Calculated properties

Q: What does r²SCAN+rVV10 with HSE06 band edges give for F-43m AlP(110) on Pm-3m SrTiO3(110)?
A: The valence offset (film less substrate) is 2.91 eV and the conduction offset (film less substrate) is 1.84 eV.

Q: What does r²SCAN+rVV10 with HSE06 band edges give for the PtSeS/platinum diselenide vdW heterojunction (remark: this method failed a lab check: barrier for holes)?
A: The hole barrier from the lower sheet into the upper is 0.736 eV.

Task: estimate the r²SCAN with HSE06 band edges result for bismuth/InAlP$_2$ (001) (remark: this method failed a lab check: a barrier's change between two contacts on one III–V crystal; this method failed a lab check: a barrier's change between two nitrides or other such compounds on Si or Ge).
Answer: electron barrier 1.16 eV and hole barrier 1.07 eV

Task: estimate the r²SCAN+rVV10 with HSE06 band edges result for P63/mmc Ti3SiC2(0001) on F-43m InP(111)B (remark: this method failed a lab check: a barrier's change between two metals on one substrate).
Answer: electron barrier 0.154 eV and hole barrier 1.23 eV

Q: What does r²SCAN+rVV10 with HSE06 band edges give for the orthorhombic ZrPtGe (001)/trigonal tin diselenide (0001) contact (remark: this method failed a lab check: a barrier's change between two metals on one substrate)?
A: The electron barrier is 0.230 eV and the hole barrier is 1.04 eV.

Task: estimate the r²SCAN+rVV10 result for P4/nmm BiOBr(001) on Fd-3m Si(100), fit 2.
Answer: shortest distance across 2.97 Å and interface dipole -0.227 eV

Task: estimate the DFT-r2SCAN result for the interface between Ir$_3$Rh and a-SiO$_2$ (remark: a learned potential made the glass).
Answer: effective work function 4.82 eV, work function of the parted electrode 4.98 eV and unrelaxed work of separation 0.605 J/m²

Q: What does r²SCAN+rVV10 with HSE06 band edges give for monoclinic yttrium disilicate (110) on a cubic germanium (111) substrate?
A: The valence offset (film less substrate) is -3.98 eV and the conduction offset (film less substrate) is 1.96 eV.

Task: estimate the r²SCAN+rVV10 result for orthorhombic Ti$_9$Se$_2$ (010) on a fcc copper (111) substrate, lattice match 4.
Answer: work of separation 2.45 J/m², shortest distance across 2.38 Å and contact potential -0.903 eV

Task: estimate the r²SCAN with HSE06 band edges result for gadolinium monosilicide/aluminum phosphide (001) (remark: this method failed a lab check: a barrier's change between two contacts on one III–V crystal; this method failed a lab check: a barrier's change between two nitrides or other such compounds on Si or Ge; 4f levels left out).
Answer: electron barrier 0.250 eV and hole barrier 2.01 eV

Task: estimate the r²SCAN+rVV10 result for trigonal CaMg$_2$Bi$_2$ (0001) on a cubic gallium arsenide (110) substrate, lattice match 3.
Answer: work of separation 0.749 J/m², shortest distance across 2.55 Å and interface dipole -1.28 eV

Task: estimate the r²SCAN+rVV10 with HSE06 band edges result for the hexagonal close-packed lutetium (10-11)/monoclinic magnesium tungstate (010) contact (remark: this method failed a lab check: a barrier's change between two metals on one substrate).
Answer: electron barrier 0.207 eV and hole barrier 4.61 eV

Q: What does r²SCAN+rVV10 give for tetragonal niobium phosphide (101) on a tetragonal AlInAs$_2$ (100) [zincblende (110)] substrate (remark: this method failed a lab check: work of separation)?
A: The work of separation is 1.91 J/m².

Task: estimate the HSE06 with r²SCAN's spin-orbit shift result for MoS2 on PbFI.
Answer: computed lower sheet's gap 2.77 eV and computed upper sheet's gap 2.07 eV

Q: What does r²SCAN+rVV10 give for sulvanite-type copper tantalum telluride (100) on a cubic zinc aluminate (100) substrate, lattice match 2?
A: The shortest distance across is 1.98 Å and the interface dipole is -1.26 eV.

Q: What does r²SCAN+rVV10 give for cubic SrTl (110) on a monoclinic strontium metaniobate (010) substrate (remark: this method failed a lab check: work of separation)?
A: The work of separation is 1.17 J/m².

Task: estimate the dielectric-dependent PBE0 result for a film of a-NbO$_{1.52}$N$_{0.65}$ on 4H-SiC (remark: a learned potential made the glass).
Answer: computed insulator gap 3.60 eV

Q: What does r²SCAN+rVV10 give for hexagonal InGaO$_3$ (0001) on a hexagonal tungsten disulfide (0001) substrate?
A: The work of separation is 0.291 J/m², the shortest distance across is 3.09 Å and the interface dipole is 0.820 eV.

Q: What does r²SCAN+rVV10 give for cubic zirconia (110) on an orthorhombic yttrium chromite (100) substrate?
A: The work of separation is 2.33 J/m², the shortest distance across is 2.05 Å and the interface dipole is -0.855 eV.

Task: estimate the r²SCAN+rVV10 result for cubic YZn (100) on a cubic barium oxide (100) substrate (remark: this method failed a lab check: work of separation).
Answer: work of separation 1.06 J/m²

Task: estimate the r²SCAN+rVV10 result for CaBiO$_2$I (space group I4mm).
Answer: energy of formation -2.0 eV/atom

Task: estimate the r²SCAN+rVV10 result for rhombohedral cadmium cyanamide (01-12) on a cubic magnesium selenide (100) substrate.
Answer: work of separation 0.655 J/m², shortest distance across 2.13 Å and interface dipole -0.773 eV

Task: estimate the r²SCAN+rVV10 with HSE06 band edges result for the 413 MAX phase AlTi$_4$N$_3$ (0001)/cubic indium arsenide (111)A contact (remark: this method failed a lab check: a barrier's change between two metals on one substrate).
Answer: electron barrier 0.0173 eV and hole barrier 0.273 eV

Q: What does r²SCAN+rVV10 give for rhombohedral CaSnF$_6$ (01-12) on a hexagonal indium nitride (10-10) substrate?
A: The work of separation is 0.822 J/m², the shortest distance across is 2.20 Å and the interface dipole is 0.136 eV.